First-principles data

Hf₅N₄ in R3̄m, no. 166, (101̄1) facet, 5.5 Å slab / TM / WF 3.9 eV
InGeTe₃ in P2₁/m, no. 11, (010) facet, 8.5 Å slab / vdW-DF3-opt1 / WF 5.2 eV
ditantalum nitride (Ta₂N) in P3̄1m, no. 162, (101̄1) facet, 6.7 Å slab / PBEsol / WF 3.7 eV
NbTi₂C₂N in I4mm, no. 107, (100) facet, 9.2 Å slab / PBEsol / WF 3.7 eV
AlHf₂C MAX phase, (101̄0) facet, 14.0 Å slab / PBEsol / WF 3.9 eV
W₈Ta₂Ti in C2/m, no. 12, (001) facet, 13.7 Å slab / r²SCAN+SOC / WF 4.0 eV
IrGa2O6 in Pnnm, (010) surface, 10.3 Å film / PBEsol / WF 6.7 eV
IrYGe in Pnma, no. 62, (110) facet, 5.4 Å slab / optB88-vdW / WF 3.4 eV
Hf2Pt3Pd in P4mm, (110) surface, 9.7 Å film / HSE12s / WF 4.3 eV
Y5SiSe4 in I4/m, (100) surface, 18.1 Å film / r²SCAN+SOC / WF 2.6 eV
Zn₆Zr₅Y in Immm, no. 71, (001) facet, 7.1 Å slab / r²SCAN / WF 4.1 eV
Al₂AgAu₂Mg in P3̄m1, no. 164, (101̄0) facet, 15.5 Å slab / N12 / WF 4.4 eV
In₃Rh₂Ir in Cmmm, no. 65, (010) facet, 13.1 Å slab / PBEsol / WF 4.7 eV
TiTa2W4 in C2/m, (001) surface, 7.1 Å film / optPBE-vdW / WF 4.3 eV
Ir2CoNi in I-4m2, (100) surface, 3.6 Å film / PBEsol / WF 5.3 eV
AgAuZr₂ in I4/mmm, no. 139, (100) facet, 8.5 Å slab / r²SCAN / WF 3.7 eV